Calculated properties

SG4 predicts that BiLaCs2Se4 [P2/m, monoclinic] has an orientationally averaged electronic relative permittivity ε_r,∞ of 6.841 and an orientationally averaged refractive index in the long-wavelength limit of 2.615.